Calculated properties

| formula | symmetry | case | theory | remark | surface energy per unit area [J/m^2] |
|---|---|---|---|---|---|
| V3Ru8Al3Sn2 | Pm-3m | (100) surface | r²SCAN+rVV10 | - | 3.09 |
| orthorhombic CsSnBr3 | Pnma, no. 62 | (001)-oriented surface | r²SCAN+rVV10 | perhaps lowered by a distortion | 0.15 |
| ScMgPt2 | Fm-3m, no. 225 | (111)-oriented surface | DFT-r2SCAN | - | 1.51 |
| BiAlSiO5 | P21/c | (010) surface | DFT-r2SCAN | - | 0.72 |
| RbYGeO4 | Pnma | (010) surface | r²SCAN+rVV10 | - | 0.55 |
| LuSc5WN8 | Immm | (013) surface | DFT-r2SCAN | - | 1.97 |
| Si16C15N | Pm | (120) surface | DFT-r2SCAN | may be polar | 2.57 |
| RaHgTe2 | I4/mcm | (112) surface | r²SCAN+rVV10 | - | 0.34 |